First-principles data

According to DD-r2SCANH, NbAlBa2O6 [Fm-3m, No. 225] has a theoretical bandgap of 5.3 eV.
At the HISS level, GdCoPbSi2 [Fmm2] shows a theoretical bandgap of 0.0 eV.
At the LAK level, Ta5Ti2 [R-3m, No. 166] shows a theoretical bandgap of 0.0 eV.
At the BLYP level, SnIn2Co6Sb [P-6m2, No. 187] shows a theoretical bandgap of 0.0 eV.
According to HSE06 hybrid DFT, Al2Cu4Y [I4/mmm, No. 139] has a theoretical bandgap of 0.0 eV.
At the HSE06 hybrid DFT level, NiMn3Y2Si4 [P-4m2, No. 115] shows a theoretical bandgap of 0.0 eV.
At the HSE06 hybrid DFT level, Nb15Ti [Pm-3m, No. 221] (under biaxial strain of +1.6% in the (110) plane) shows a theoretical bandgap of 0.0 eV.
According to r2SCAN meta-GGA, 4H-SiC [P6_3mc, No. 186] (strained +1.2% in shear between [1-100] and [0001]) has a theoretical bandgap of 2.6 eV. When unstrained SiC (4H, P63mc) is measured, the band gap is 3.26 eV (indirect).
According to HSEsol, hexagonal WC [P-6m2, No. 187] (uniaxially strained by -2.4% along [1-100]) has a theoretical bandgap of 0.0 eV. Measurements on unstrained WC (P-6m2) find a band gap of 0 eV (a metal, no gap).
At the HSE06 hybrid DFT level, ZnPd2Au5 [I4/mmm, No. 139] shows a theoretical bandgap of 0.0 eV.
At the HSE12 level, PtFe2 [P-3m1, No. 164] shows a theoretical bandgap of 0.0 eV.
At the HSE06 hybrid DFT level, Pb4La3 [Immm, No. 71] shows a theoretical bandgap of 0.0 eV.